Simulation summary

We ran DFT-PBEsol on NaReO4 [I41/a] and found that its lowest optical phonon at the zone centre (negative if imaginary) is 75.43 cm⁻¹, its mean electronic relative permittivity is 3.088, its long-wavelength refractive index (mean over directions) is 1.757 and its birefringence (extraordinary less ordinary index) is 0.081.
When SnCuAuSb [P3m1] is calculated with PET-MAD-S 1.6 (machine-learned potential), the lowest optical phonon at the zone centre (negative if imaginary) is 70.56 cm⁻¹.
When Hg2SSe [P-4m2] is calculated with PET-MAD-S 1.6+D3(BJ) (machine-learned potential), the lowest optical phonon at the zone centre (negative if imaginary) is 22.76 cm⁻¹.
We ran DFT-PBEsol on Al4P2BiSb [Pmm2] (+1.2% uniaxial strain parallel to [010]) and found that its lowest optical phonon at the zone centre (negative if imaginary) is 44.23 cm⁻¹.
When Sn2Pd2Li [P4/nmm] is calculated with SevenNet-0 (machine-learned potential), the lowest optical phonon at the zone centre (negative if imaginary) is -48.88 cm⁻¹.
When In4SeS3 [Pm] is calculated with PBE+D3(BJ), the lowest optical phonon at the zone centre (negative if imaginary) is 40.07 cm⁻¹.
We ran PBE+D3(BJ) on W2SSe3 [Pmn2_1] and found that its lowest optical phonon at the zone centre (negative if imaginary) is 26.53 cm⁻¹, its mean electronic relative permittivity is 12.75 and its long-wavelength refractive index (mean over directions) is 3.570.
We ran SevenNet-l3i5 (machine-learned potential) on SnReNi2 [Fm-3m] and found that its lowest optical phonon at the zone centre (negative if imaginary) is 114.8 cm⁻¹.
We ran GFN1-xTB (tight binding) on GeSi2 [P-3m1] ((0001)-plane biaxial strain: +3.6%, cell clamped out of plane) and found that its lowest optical phonon at the zone centre (negative if imaginary) is 64.57 cm⁻¹.
When Cd4Hg2Se5Te [P3m1] is calculated with SevenNet-l3i5 (machine-learned potential), the lowest optical phonon at the zone centre (negative if imaginary) is 16.64 cm⁻¹.
When SnAgNi2 [Fm-3m] is calculated with DFT-PBE, the lowest optical phonon at the zone centre (negative if imaginary) is 135.4 cm⁻¹.
When Ge3Si [P-4m2] ((100)-plane biaxial strain: -3%, cell clamped out of plane) is calculated with DFT-r2SCAN, the lowest optical phonon at the zone centre (negative if imaginary) is 85.52 cm⁻¹.
We ran DFT (LDA) on ZrGeTe [P4/nmm] (-2.4% uniaxial strain along [001]) and found that its lowest optical phonon at the zone centre (negative if imaginary) is 90.79 cm⁻¹.
We ran MACE-MPA-0 (machine-learned potential) on PbZrGeSiO8 [P2] and found that its lowest optical phonon at the zone centre (negative if imaginary) is 93.36 cm⁻¹.
We ran DFT-PBEsol on In4Al2P3As3 [Pmm2] and found that its lowest optical phonon at the zone centre (negative if imaginary) is 41.67 cm⁻¹.
When Mo2ZrO8 [P-3m1] ((0001)-plane biaxial strain: +1.5%, cell clamped out of plane) is calculated with PBE+D3(BJ), the lowest optical phonon at the zone centre (negative if imaginary) is 53.12 cm⁻¹, the mean electronic relative permittivity is 3.949, the long-wavelength refractive index (mean over directions) is 1.987 and the birefringence (extraordinary less ordinary index) is -0.206.
We ran GFN1-xTB (tight binding) on MoW2NbSe8 [Pmm2] and found that its lowest optical phonon at the zone centre (negative if imaginary) is 18.29 cm⁻¹.
When Bi2Ru [Pnnm] is calculated with PET-MAD-S 1.6 (machine-learned potential), the lowest optical phonon at the zone centre (negative if imaginary) is 67.14 cm⁻¹.
When chalcopyrite SnZnAs2 [I-42d] (external pressure of 3 GPa) is calculated with DFT-PBE, the lowest optical phonon at the zone centre (negative if imaginary) is 54.44 cm⁻¹.
When Al4Sr [I4/mmm] is calculated with DFT-PBEsol, the lowest optical phonon at the zone centre (negative if imaginary) is 65.19 cm⁻¹.
When K2Ta2P3Cl3 [Amm2] is calculated with MACE-MPA-0 (machine-learned potential), the lowest optical phonon at the zone centre (negative if imaginary) is -29.17 cm⁻¹.
We ran DFT (LDA) on melonite (NiTe2) (uniaxial strain ∥ [0001]: -3%, transverse dimensions constant) and found that its lowest optical phonon at the zone centre (negative if imaginary) is 91.63 cm⁻¹.
We ran DFT-PBE on 2H delafossite GaCuO2 ((0001)-plane biaxial strain: -1.5%, cell clamped out of plane) and found that its lowest optical phonon at the zone centre (negative if imaginary) is 50.83 cm⁻¹.
When Al2InScN4 [P3m1] (external pressure of 1.5 GPa) is calculated with DFT-PBEsol, the lowest optical phonon at the zone centre (negative if imaginary) is 73.51 cm⁻¹, the mean electronic relative permittivity is 5.944 and the long-wavelength refractive index (mean over directions) is 2.438.
When AlCuNiCo [F-43m] is calculated with MACE-MPA-0 (machine-learned potential) (remark: not the ground state), the lowest optical phonon at the zone centre (negative if imaginary) is 164.3 cm⁻¹.
When In2GaSb3 [P3m1] is calculated with SevenNet-l3i5 (machine-learned potential), the lowest optical phonon at the zone centre (negative if imaginary) is 27.65 cm⁻¹.
We ran PET-OMAD-S (machine-learned potential) on InBGaAl2P5 [R3m] and found that its lowest optical phonon at the zone centre (negative if imaginary) is 46.24 cm⁻¹.
We ran DFT (LDA) on 2H-GaSb (+2% biaxial strain parallel to (10-10)) and found that its lowest optical phonon at the zone centre (negative if imaginary) is 41.48 cm⁻¹.
When Al2LuYO6 [I-42m] is calculated with DFT-PBEsol, the lowest optical phonon at the zone centre (negative if imaginary) is -190.3 cm⁻¹.
We ran rVV10 on PbYAsI2 [P-6m2] and found that its lowest optical phonon at the zone centre (negative if imaginary) is -80.43 cm⁻¹.
When Nb2SrBaO6 [P4/mmm] is calculated with MACE-MPA-0 (machine-learned potential), the lowest optical phonon at the zone centre (negative if imaginary) is 46.96 cm⁻¹.
When cubic GeTiO3 is calculated with DFT-r2SCAN, the lowest optical phonon at the zone centre (negative if imaginary) is -241.9 cm⁻¹.